Simulation summary

Mn3Pt5 (Cmmm), (111) surface by DFT (r2SCAN) → work function φ 4.60 eV
CuFePt2(112) slab (I4/mmm, tetragonal) by DFT (r2SCAN) → work function φ 5.05 eV
Hf5Si3 (P63/mcm), (11-22) surface by DFT (r2SCAN) → work function φ 3.83 eV
Nb7Rh6(01-12) slab (R-3m, rhombohedral) by DFT (r2SCAN) → work function φ 4.63 eV
C3V2Zr2(001) slab (C2/m, monoclinic) by DFT (r2SCAN) → work function φ 3.95 eV
Th2Cu2Tl (Cmmm), (061) surface by DFT (r2SCAN) → work function φ 3.36 eV
L12 Pd3Sn (Pm-3m), (221) surface by DFT (r2SCAN) → work function φ 4.53 eV
YZr4N6 (Cmcm), (154) surface by DFT (r2SCAN) → work function φ 2.68 eV
Pb3Sc5(10-12) slab (P6_3/mcm, hexagonal) by r2SCAN+rVV10 → work function φ 3.87 eV
AsSeZr(001) slab (P4/nmm, tetragonal) by DFT (r2SCAN) → work function φ 4.53 eV
Ge3Ti2Zr3(10-11) slab (P6_3/mcm, hexagonal) by DFT (r2SCAN) → work function φ 3.41 eV
La4SbTe7 (P-4m2), (112) surface by DFT (r2SCAN) → work function φ 4.09 eV
Sc11Ge10 (I4/mmm), (211) surface by DFT (r2SCAN) → work function φ 3.60 eV
Rh3Sr2Zn(10-11) slab (R-3m, rhombohedral) by DFT (r2SCAN) → work function φ 2.38 eV
GeIr2Y2(001) slab (C2/c, monoclinic) by DFT (r2SCAN) → work function φ 3.21 eV
MoRu3P2 (Pmc21), (010) surface by DFT (r2SCAN) → work function φ 4.60 eV